Re_5 cluster on the clean GaAs(110) surface (energetically preferred flat adsorption geometry) was studied in r2SCAN+rVV10 (remark: the flat form isn't level), where its shortest Re-Re distance within the cluster equals 2.31 Å, its shortest distance to a surface As atom equals 2.41 Å, its net Bader charge on the cluster equals 0.30 e, its net Hirshfeld spin moment on the cluster equals 0.9 μB and its adhesion energy against the free cluster frozen in this shape (positive if bound) equals 10.31 eV.
Within r2SCAN+rVV10, rhenium cluster containing 3 atoms, supported on silver(111) (energetically preferred flat adsorption geometry) is found to have a shortest Re-Re distance within the cluster of 2.31 Å, a shortest distance to a surface Ag atom of 2.72 Å, a net Bader charge on the cluster of 0.29 e, a net Hirshfeld spin moment on the cluster of 3.3 μB and an adhesion energy against the free cluster frozen in this shape (positive if bound) of 6.37 eV.
Within r2SCAN+rVV10, Re_4 cluster on the clean AlN(10-10) surface (most favorable stacked or standing-up configuration) is found to have a shortest Re-Re distance within the cluster of 2.21 Å, a shortest distance to a surface N atom of 2.07 Å, a net Bader charge on the cluster of -0.35 e, a net Hirshfeld spin moment on the cluster of 0.1 μB and an adhesion energy against the free cluster frozen in this shape (positive if bound) of 7.55 eV.
a 6-atom Re cluster on Mo(110) (lowest flat-lying form) was studied in r2SCAN+rVV10, where its shortest Re-Re distance within the cluster equals 2.46 Å, its shortest distance to a surface Mo atom equals 2.47 Å, its net Bader charge on the cluster equals -2.07 e, its net Hirshfeld spin moment on the cluster equals 0.0 μB and its adhesion energy against the free cluster frozen in this shape (positive if bound) equals 24.36 eV.